Calculated properties

| crystal | case | method | remark | result |
|---|---|---|---|---|
| oxygen-doped germanium (Fd-3m) with a substitutional dopant concentration of 3.4×10²⁰ cm⁻³ (0.781 at.%) | periodic array of neutral dopants, at the undoped r2SCAN lattice, site symmetry mm2, no spin-orbit coupling, conduction band edge taken at L | TASK on r²SCAN geometries | not checked against measurements; another form is close in energy, and other methods may prefer it; its carriers are neither clearly free nor bound | doping-induced energy shift of the fourth-lowest CBM-derived level 0.079 eV; weight in the spectral function of the fourth-lowest split conduction-band-edge level 42 % |
| reaction Ti(N(CH3)2)3(Cp)* → Ti(N(CH3)2)2(Cp)* + N(CH3)2* on Si-terminated C54-TiSi2(111) precovered with 2.8 (Cp) per nm² | slab cell with a surface area of 1.82 nm² | RPBE//rev-vdW-DF2 | the reactant is unbound in this method, so this means little | forward activation barrier from the adsorbed reactant 2.16 eV |
| Cl-terminated Si0.5Ge0.5(100)-(2×1) with one Cl per dimer atom | etch step (*Ge)SiCl3 + *Ge-Cl → *Ge + *Ge + SiCl4(g) (SiCl4 leaving, with a neighbour's Cl; once the site has reacted with 2 Cl2), at the Si that starts bonded to Cl at 2.07, Cl at 2.07, Cl at 2.08, Cl at 2.68 and Ge at 2.55 Å, whose 2.55 Å bond breaks, 1.22 nm² cell | rev-vdW-DF2//r²SCAN+rVV10 | not checked against measurements; includes the strain of a crowded layer; may include the relief of strain in an etched pit; one random arrangement of the alloy | reaction energy to the adsorbed products, before desorption -1.95 eV |
| amorphous HfO2 surface with 6.7 nm⁻² OH, modified by OH→Cl replacement at 1.7 nm⁻² | recoil ejection of Cl from the surface, Cl sitting 2.32 Å below the top atom, 2-fold coordinated to substrate Hf, one run after a 6.859 eV kick straight out along the normal, lateral cell area 1.19 nm², 0 K | r²SCAN molecular dynamics | a learned potential made the glass | magnetization integrated over the atomic spheres of the Cl at 71.74 fs 0.00 μB |
| bare Nb(110) | ordered monolayer of the thiol C18H38S (R-SH → RS* + ½ H2, R = octadecyl) | r²SCAN+rVV10 on rev-vdW-DF2 geometries | not checked against measurements; a small difference, which magnifies errors | energy change per molecule added on taking the packing density from 3.72 to 4.34 per nm² (negative if energy is released) -4.5 eV; energy change per molecule added on taking the packing density from 4.34 to 5.21 per nm² (negative if energy is released) -3.4 eV |
| a shorted capacitor of tetragonal (P4mm) PbTiO3 (001) between Ag(001) electrodes | 16 cation planes thick, ending in TiO2 below and PbO above, fcc Ag strained to fit the film, abrupt single-domain model, polarized toward the top interface, planes counted from the interface that the polarization points away from | r²SCAN+rVV10 | not checked against measurements; the electrode is strained by up to 5.0% | cation ⟨q_Bader⟩ in cation layer 13 2.30 e; cation ⟨q_Bader⟩ in cation layer 14 1.43 e; cation ⟨q_Bader⟩ in cation layer 15 2.29 e; cation ⟨q_Bader⟩ in cation layer 16 1.09 e |
| isolated AlN(10-10) slab of 6 cation planes built from the P6_3mc wurtzite phase | bare 3×2 supercell of 92 Å² with 1 In substituting for Al, dopants at mid-film | r²SCAN on r²SCAN+rVV10 geometries | not checked against measurements | solution energy (taking up wurtzite InN and giving off wurtzite AlN) 0.659 eV per In; absolute change in vacuum-level offset upon doping 0.04 eV |
| amorphous SiO2 with a surface OH density of 4.1 nm⁻² | band of the antisymmetric deformation of CH3 bonded to N (3 modes per cell) at the reacting site before the step O-H* + (O)2Hf(C5H5)(NMe2)* → (O)3Hf(C5H5)* + HNMe2 (earlier: HfCp(NMe2)3 binds at O-H and loses NMe2 as HNMe2, then the grafted group loses NMe2 as HNMe2 to another O-H), 1.5 nm² per periodic cell | PBEsol | not checked against measurements; one small patch, and a learned potential made the glass | infrared intensity per cell for polarization perpendicular to the surface 12 km/mol |